Relaxed structures from a DFT study of C on O's site next to La on Zr's site in ZrO2 (P21/c); at a 3-fold site of O

They can include metastable forms, forms that only their symmetry keeps from distorting, and reference structures, such as a clean host or a free molecule. Many lattices were held, and may come from another functional. Learned potentials proposed many of the starting structures, and made any amorphous part.

A supercell with the defect (1 C, 1 La, 47 O and 23 Zr atoms, charge +3), relaxed in r2SCAN:
72
Lattice="-6.0151 5.2249 5.2704 -6.0151 -5.2249 5.2704 3.43 0 10.5114" pbc="T T T"
O -3.512 0.887 3.584
Zr -1.809 -0.231 3.755
Zr -4.692 -2.829 4.195
Zr -4.68 2.46 4.18
O -2.959 -1.788 4.475
O -1.088 1.261 5.169
O -0.606 -1.296 5.334
O -5.819 -1.319 5.393
O -5.766 3.973 5.395
O -3.936 -3.568 6.22
Zr -2.194 -2.368 6.38
O -4.043 1.966 6.611
Zr -5.342 -4.944 6.776
Zr 0.087 0.172 6.775
Zr -5.194 0.045 6.877
O -3.347 -0.759 6.994
O -3.602 3.983 7.151
C -4.156 2.864 7.553
O -6.858 -3.877 7.735
O -6.749 1.288 7.798
O -1.543 1.368 7.795
O -6.248 -1.396 7.972
O -1.036 -1.282 7.985
O -6.331 3.84 7.976
O 0.796 0.871 8.671
O -4.758 -4.604 8.776
O -9.529 0.86 8.753
O -4.531 0.607 8.876
Zr -7.815 -0.245 9.015
Zr -2.655 -0.202 9.007
Zr 2.527 -0.17 8.963
Zr -5.707 2.313 9.348
Zr -5.493 -2.832 9.386
O -3.654 -1.981 9.541
O -8.938 -1.764 9.874
O -7.163 1.232 10.438
O -2.061 1.318 10.389
O -6.508 -1.239 10.559
O -1.479 -1.198 10.628
O -4.734 1.932 11.169
O 0.299 1.71 11.289
O -4.811 -3.409 11.356
Zr -7.855 -2.409 11.567
Zr -3.039 -2.393 11.64
Zr -2.962 2.738 11.77
Zr -5.854 0.308 12.018
Zr -0.819 0.182 12.064
O -4.129 -0.746 12.246
O -4.143 4.408 12.196
O 0.851 -0.906 12.351
O -7.408 1.454 13.025
O -2.395 -3.871 13.073
O -6.954 -1.326 13.122
O -2.346 1.345 13.103
O -1.911 -1.354 13.303
O -1.9 3.871 13.327
O -5.109 0.98 13.884
Zr -3.469 -0.212 14.274
La -8.664 -0.017 14.333
Zr -6.429 -2.836 14.663
Zr -6.348 2.469 14.683
O -4.741 -1.68 14.951
O -4.633 3.513 14.954
O -2.881 -3.941 15.665
O -2.662 1.253 15.726
O -7.82 1.421 15.843
O -7.585 -1.344 15.97
O -5.517 1.63 16.548
Zr -4.021 -2.398 16.858
Zr -3.938 2.81 16.869
Zr -6.822 0.242 17.356
O -5.178 -0.942 17.678

A supercell with the defect (1 C, 1 La, 47 O and 23 Zr atoms, charge +3), relaxed in HSE06:
72
Lattice="-6.0151 5.2249 5.2704 -6.0151 -5.2249 5.2704 3.43 0 10.5114" pbc="T T T"
O -3.504 0.908 3.563
Zr -1.815 -0.227 3.749
Zr -4.689 -2.829 4.197
Zr -4.681 2.462 4.176
O -2.971 -1.765 4.488
O -1.078 1.27 5.163
O -0.615 -1.292 5.338
O -5.835 -1.32 5.4
O -5.774 3.97 5.403
O -3.926 -3.58 6.177
Zr -2.194 -2.363 6.369
O -4.021 1.947 6.6
Zr -5.336 -4.935 6.77
Zr 0.087 0.173 6.784
Zr -5.194 0.041 6.884
O -3.364 -0.794 7.023
O -3.606 3.949 7.18
C -4.176 2.833 7.535
O -6.849 -3.879 7.725
O -6.743 1.289 7.79
O -1.527 1.368 7.787
O -6.26 -1.391 7.98
O -1.047 -1.279 7.994
O -6.34 3.855 7.988
O -4.71 -4.547 8.724
O -9.517 0.881 8.727
O 0.808 0.89 8.658
O -4.523 0.617 8.856
Zr -7.824 -0.246 9.013
Zr -2.656 -0.207 9.011
Zr 2.525 -0.169 8.96
Zr -5.711 2.306 9.336
Zr -5.493 -2.828 9.397
O -3.676 -1.942 9.587
O -8.949 -1.748 9.89
O -7.153 1.232 10.427
O -2.049 1.321 10.385
O -6.519 -1.239 10.564
O -1.488 -1.196 10.64
O -4.724 1.922 11.147
O -4.792 -3.445 11.334
O 0.306 1.698 11.275
Zr -7.857 -2.407 11.567
Zr -3.042 -2.391 11.641
Zr -2.966 2.737 11.773
Zr -5.85 0.314 12.017
Zr -0.817 0.184 12.068
O -4.166 4.377 12.236
O -4.152 -0.771 12.277
O 0.837 -0.92 12.37
O -7.396 1.462 13.013
O -2.385 -3.878 13.067
O -6.962 -1.325 13.121
O -2.343 1.343 13.094
O -1.927 -1.351 13.31
O -1.911 3.869 13.333
O -5.101 1.001 13.867
Zr -3.478 -0.213 14.276
La -8.638 -0.005 14.318
Zr -6.425 -2.84 14.665
Zr -6.339 2.476 14.687
O -4.758 -1.66 14.976
O -4.645 3.537 14.983
O -2.87 -3.939 15.659
O -2.647 1.253 15.721
O -7.809 1.43 15.836
O -7.612 -1.34 15.973
O -5.504 1.622 16.531
Zr -4.027 -2.396 16.86
Zr -3.941 2.819 16.873
Zr -6.816 0.249 17.355
O -5.191 -0.957 17.695

A supercell with the defect (1 C, 1 La, 47 O and 23 Zr atoms, charge +3), relaxed in PBEsol:
72
Lattice="-6.0151 5.2249 5.2704 -6.0151 -5.2249 5.2704 3.43 0 10.5114" pbc="T T T"
O -3.507 0.895 3.568
Zr -1.812 -0.233 3.752
Zr -4.696 -2.837 4.198
Zr -4.685 2.455 4.179
O -2.966 -1.778 4.477
O -1.083 1.261 5.168
O -0.608 -1.294 5.334
O -5.825 -1.32 5.394
O -5.767 3.974 5.393
O -3.933 -3.569 6.195
Zr -2.191 -2.361 6.373
O -4.043 1.954 6.597
Zr -5.342 -4.934 6.771
Zr 0.084 0.179 6.782
Zr -5.201 0.046 6.882
O -3.359 -0.776 7.008
O -3.601 3.973 7.161
C -4.174 2.851 7.543
O -6.854 -3.873 7.736
O -6.752 1.293 7.795
O -1.541 1.367 7.794
O -6.255 -1.393 7.979
O -1.043 -1.282 7.987
O -6.326 3.852 7.976
O -4.723 -4.575 8.747
O -9.524 0.866 8.746
O 0.799 0.876 8.67
O -4.524 0.618 8.865
Zr -7.816 -0.25 9.017
Zr -2.654 -0.208 9.008
Zr 2.528 -0.177 8.963
Zr -5.708 2.312 9.341
Zr -5.495 -2.837 9.393
O -3.671 -1.954 9.571
O -8.941 -1.764 9.877
O -7.162 1.231 10.436
O -2.056 1.317 10.392
O -6.51 -1.236 10.564
O -1.48 -1.197 10.631
O -4.729 1.927 11.16
O -4.802 -3.423 11.35
O 0.303 1.709 11.286
Zr -7.854 -2.405 11.569
Zr -3.036 -2.385 11.641
Zr -2.96 2.743 11.771
Zr -5.854 0.318 12.016
Zr -0.821 0.191 12.065
O -4.157 4.392 12.222
O -4.141 -0.757 12.265
O 0.849 -0.906 12.357
O -7.403 1.457 13.02
O -2.393 -3.872 13.071
O -6.955 -1.325 13.126
O -2.348 1.345 13.103
O -1.914 -1.353 13.305
O -1.901 3.87 13.327
O -5.108 0.985 13.882
Zr -3.47 -0.22 14.276
La -8.643 -0.017 14.318
Zr -6.432 -2.843 14.665
Zr -6.346 2.466 14.684
O -4.749 -1.675 14.96
O -4.639 3.521 14.967
O -2.884 -3.94 15.662
O -2.661 1.251 15.726
O -7.82 1.423 15.837
O -7.594 -1.339 15.97
O -5.516 1.634 16.545
Zr -4.022 -2.39 16.858
Zr -3.937 2.82 16.869
Zr -6.824 0.251 17.356
O -5.183 -0.94 17.68

A supercell with the defect (1 C, 1 La, 47 O and 23 Zr atoms, charge +3), relaxed in RPBE:
72
Lattice="-6.0151 5.2249 5.2704 -6.0151 -5.2249 5.2704 3.43 0 10.5114" pbc="T T T"
O -3.521 0.872 3.6
Zr -1.81 -0.234 3.756
Zr -4.695 -2.832 4.196
Zr -4.679 2.458 4.177
O -2.951 -1.806 4.458
O -1.097 1.254 5.171
O -0.598 -1.296 5.331
O -5.808 -1.318 5.39
O -5.753 3.98 5.389
O -3.942 -3.561 6.249
Zr -2.193 -2.367 6.384
O -4.042 1.961 6.614
Zr -5.343 -4.942 6.782
Zr 0.092 0.173 6.77
Zr -5.195 0.045 6.878
O -3.338 -0.74 6.976
O -3.591 3.99 7.153
C -4.153 2.863 7.564
O -6.864 -3.873 7.742
O -6.758 1.29 7.8
O -1.552 1.37 7.799
O -6.242 -1.402 7.971
O -1.025 -1.285 7.978
O -6.324 3.837 7.97
O 0.787 0.848 8.69
O -4.772 -4.634 8.814
O -9.544 0.841 8.775
O -4.535 0.597 8.897
Zr -7.813 -0.244 9.016
Zr -2.655 -0.203 9.006
Zr 2.532 -0.172 8.963
Zr -5.705 2.317 9.35
Zr -5.489 -2.836 9.386
O -3.641 -2.004 9.516
O -8.93 -1.775 9.862
O -7.175 1.232 10.445
O -2.075 1.321 10.387
O -6.497 -1.232 10.557
O -1.469 -1.196 10.62
O -4.743 1.949 11.185
O 0.286 1.729 11.306
O -4.832 -3.375 11.384
Zr -7.848 -2.406 11.568
Zr -3.041 -2.389 11.642
Zr -2.959 2.745 11.764
Zr -5.854 0.31 12.019
Zr -0.823 0.186 12.061
O -4.111 -0.722 12.223
O -4.124 4.434 12.162
O 0.861 -0.89 12.328
O -7.421 1.449 13.031
O -2.405 -3.864 13.076
O -6.943 -1.322 13.127
O -2.356 1.35 13.106
O -1.901 -1.355 13.299
O -1.888 3.872 13.319
O -5.123 0.959 13.904
Zr -3.466 -0.212 14.275
La -8.668 -0.023 14.337
Zr -6.43 -2.836 14.658
Zr -6.353 2.466 14.681
O -4.725 -1.698 14.928
O -4.614 3.487 14.924
O -2.891 -3.942 15.669
O -2.669 1.252 15.73
O -7.831 1.416 15.844
O -7.574 -1.34 15.959
O -5.528 1.646 16.565
Zr -4.02 -2.396 16.857
Zr -3.934 2.811 16.862
Zr -6.827 0.243 17.355
O -5.168 -0.925 17.658
